{"compound": "m-ZrO₂", "system": "Mg-Sc pair (Mg_Zr–Sc_Zr), charge -1, atom: Mg with 7 O at 2.04 to 2.32 Å, part of the defect", "method": "HSE06 ΔSCF on r2SCAN geometries", "remark": "such values missed their lab check, which had only other elements; the frozen core may make Mg's shifts 10 to 20% too large", "Mg 2p core-level binding energy shift relative to substitutional Mg on the Zr site in charge state -2 [eV]": 0.36}
{"compound": "4H-SiC", "system": "Be-Mg pair (Be_Si–Mg_Si), 4H polytype, charge -2, on the Si site with 4 C at 1.88 to 1.89 Å, atom: Mg with 4 C at 2.07 to 2.18 Å, part of the defect", "method": "PBEsol ΔSCF on r2SCAN geometries", "remark": "such values missed their lab check, which had only other elements; the ground state's spin is unsure; the frozen core may make Mg's shifts 10 to 20% too large; less sure, as charge may have moved towards the hole", "Mg 2p core-level binding energy shift relative to substitutional Mg on the Si site in charge state -2 [eV]": 0.56}
{"compound": "β-Ga₂O₃", "system": "F-Mg pair (F_O–Mg_Ga), charge 0, on the O site with 3 Ga at 1.84 to 1.94 Å and the Ga site with 6 O at 1.94 to 2.07 Å, atom: Mg with 5 O at 1.97 to 2.11 Å and 1 F at 2.11 Å, part of the defect", "method": "PBEsol ΔSCF on r2SCAN geometries", "remark": "such values missed their lab check, which had only other elements; the frozen core may make Mg's shifts 10 to 20% too large", "Mg 2p core-level binding energy shift relative to substitutional Mg on the Ga site in charge state -1 [eV]": 0.76}
{"compound": "bixbyite In₂O₃", "space_group": "Ia3̄, no. 206", "system": "Mg-Mg pair (Mg_In–Mg_In), charge 0, on the In site with 6 O at 2.13 to 2.23 Å, atom: Mg with 6 O at 2.04 to 2.12 Å, part of the defect", "method": "PBEsol ΔSCF on r2SCAN geometries", "remark": "such values missed their lab check, which had only other elements; the frozen core may make Mg's shifts 10 to 20% too large", "Mg 2p core-level binding energy shift relative to substitutional Mg on the In site in charge state -1 [eV]": 0.34}